reaction Ru(EtCp)(dmpd)* → Ru(dmpd)* + (EtCp)* on Ru(0001) precovered with 0.6 dmpd per nm², 1.59 nm² cell, dmpd: 2,4-dimethylpentadienyl
functional: RPBE//rev-vdW-DF2
remark: DFT didn't follow the whole path; the saddle is mainly another motion than the bond's breaking; the reactant is unbound in this method, so this means little
reaction barrier measured from the adsorbed reactant: 1.48 eV

elementary step MoBr₂* + * → MoBr* + Br* on Mo(110)
functional: optB88-vdW//rev-vdW-DF2
remark: the same calculation in rev-vdW-DF2 missed its lab check; the barrier may be too low, as DFT didn't follow the whole path
reaction barrier measured from the adsorbed reactant: 0.29 eV